* copper (Fm-3m), cleavage fracture on a (100) plane decorated with Cd_Cu substitutional defects, 3.92 Cd atoms/nm² (1 per 4 primitive surface cells), charge-neutral supercell, cleaved between atomic layers 1.79 Å apart: r²SCAN (remark: not checked against measurements) change in work of separation per Cd solute atom vs. the undoped crystal, without surface relaxation -0.74 eV, theoretical cohesive strength for rigid-block separation 20.4 GPa, relative shift of the maximum traction from the pure-crystal value -13.5 %
* ruthenium (P63/mmc), cleavage fracture on a (0001) plane decorated with Cd_Ru substitutional defects, 3.95 Cd atoms/nm² (1 per 4 primitive surface cells), charge-neutral supercell, cleaved between atomic layers 2.13 Å apart: PBEsol on rescaled r2SCAN geometries (remark: not checked against measurements; may be of another magnetic state) change in work of separation per Cd solute atom vs. the undoped crystal, without surface relaxation -1.81 eV, peak cohesive stress in unrelaxed cleavage, approximated by the stress at r2SCAN's peak-stress opening 35.0 GPa, peak traction change Δσ_max/σ_max,0 relative to the pure crystal (estimated at the r²SCAN peak opening) -16.8 %